Computed values

Within diffusion Monte Carlo on cohesion (with LDA's fixed nodes), As2TeSe2 (P21/c) is found to have a diffusion Monte Carlo cohesive energy of 2.724 eV atom⁻¹.
Li₂B₂S₅ (Cmcm, No. 63) was studied in diffusion Monte Carlo on cohesion (with LDA's fixed nodes), where its diffusion Monte Carlo cohesive energy equals 4.18 eV atom⁻¹.